DFT results

(110) surface of germanium with every outermost atom terminated by a single hydrogen atom, etch step (*Ge)(*GeH)GeBr2 + HBr(g) → (*Ge)GeBr3 + *GeH2 (HBr breaking the Ge-Ge chain bond; once the site has reacted with 1 HBr), 1.36 nm² cell | RPBE//r2SCAN+rVV10 (remark: r2SCAN+rVV10 missed its lab check on barriers; other bonds change too) | activation barrier (from the adsorbed state) 0.35 eV | transition-state energy (relative to the separated reactants) 0.41 eV | reverse barrier 0.86 eV | overall barrier (largest rise from any state to a later one) 0.41 eV
(110) surface of silicon with every outermost atom terminated by a single hydrogen atom, etch step (*Si)(*SiH)2SiI + I2(g) → (*Si)(*SiH)SiI2 + *SiHI (I2 breaking the Si-Si chain bond), 1.25 nm² cell | rev-vdW-DF2//r2SCAN+rVV10 (remark: r2SCAN+rVV10 missed its lab check on barriers; a lower path may exist) | activation barrier (from the adsorbed state) 2.39 eV | transition-state energy (relative to the separated reactants) 1.89 eV | reverse barrier 0.55 eV
α-cristobalite SiO2(101) with 4.9 single silanols per nm², reaction O-SiH2(NEt2)* + H2 → O-SiH3* + HNEt2 (co-reactant's ligand exchange; following O-H* + SiH2(NEt2)2 → O-SiH2(NEt2)* + HNEt2; the grafted Si is bonded to one O of the surface), 1.63 nm² cell | HSE06-D3(BJ)//r2SCAN+rVV10 with a ωB97M-V cluster correction (remark: r2SCAN+rVV10 missed its lab check on barriers; a lower path may exist) | activation barrier (from the adsorbed state) 1.99 eV | transition-state energy (relative to the separated reactants) 1.92 eV | reverse barrier (from the adsorbed products) 1.59 eV | overall barrier (largest rise from any state to a later one, desorption included) 1.99 eV
Si2N2O (amorphous, surface groups per nm²: 1.7 NH2, 3.4 OH, 3.4 NH), etch step (*N)(*O)2Si(NH2) + H2O(g) → (*N)(*O)Si(NH2)(OH) + *OH (H2O breaking the Si-O back bond), at the Si that starts bonded to O at 1.63, O at 1.64, N at 1.71 and N at 1.72 Å, whose 1.63 Å bond breaks, 1.18 nm² cell | r2SCAN+rVV10 (remark: this method missed its lab check on barriers; a higher saddle may lie on the way; its edge-sharing tetrahedra may be unusually reactive; one patch of a glass that a learned potential made; one site of one small amorphous model; the surface is metastable, as it has a lower form) | activation barrier (from the adsorbed state) 1.53 eV | transition-state energy (relative to the separated reactants) 0.62 eV | reverse barrier 0.41 eV
bare amorphous HfO2, ligand transfer O* + MoF6 → O-MoF5* + F*, which hands F to a top Hf atom (originally bonded to 5 O), 1.19 nm² cell | r2SCAN+rVV10 (remark: not checked against measurements; a barrierless path may exist; a higher saddle may lie on the way; one patch of a glass that a learned potential made; the saddle may be that of another motion) | activation barrier (from the adsorbed state) 0.01 eV | transition-state energy (relative to the separated reactants) -2.95 eV | reverse barrier 0.37 eV | overall barrier (largest rise from any state to a later one) 0.01 eV
β-Si3N4(0001) with 6.0 NH2 and 6.0 NH per nm², reaction N-H* + Ge(OMe)4 → N-Ge(OMe)3* + MeOH (first ligand exchange), 1.50 nm² cell | rev-vdW-DF2//r2SCAN+rVV10 (remark: r2SCAN+rVV10 missed its lab check on barriers) | activation barrier (from the adsorbed state) 0.53 eV | transition-state energy (relative to the separated reactants) -0.17 eV | reverse barrier (from the adsorbed products) 0.45 eV | overall barrier (largest rise from any state to a later one, desorption included) 0.53 eV
clean In0.5Ga0.5As(110), etch step COF2(g) → COF (on 1 As) + F (on 1 In) (COF2 breaking its C-F bond), 1.46 nm² cell | rev-vdW-DF2//r2SCAN+rVV10 (remark: not checked against measurements; the alloy is an ordered stand-in; the path starts from an adduct; the saddle covers only a later part of the step) | activation barrier (from the adsorbed state) 0.03 eV | transition-state energy (relative to the separated reactants) -0.48 eV | overall barrier (largest rise from any state to a later one) 0.03 eV
hydroxylated rutile SnO2(110), with 4.7 terminal OH and 4.7 bridging OH per nm², reaction O-InCl2* + H2O → O-InCl(OH)* + HCl (co-reactant's ligand exchange; following O-H* + InCl3 → O-InCl2* + HCl; the grafted In is bonded to one O and one OH of the surface), 1.29 nm² cell | RPBE//r2SCAN+rVV10 (remark: r2SCAN+rVV10 missed its lab check on barriers; sensitive to the slab's thickness) | activation barrier (from the adsorbed state) 1.11 eV | transition-state energy (relative to the separated reactants) 0.69 eV | reverse barrier (from the adsorbed products) 0.08 eV